First-principles data

EuRhIn (space group Pnma) by DFT-r2SCAN => magnetic moment at the Eu site 6.76 μB, magnetic moment at the Rh site -0.12 μB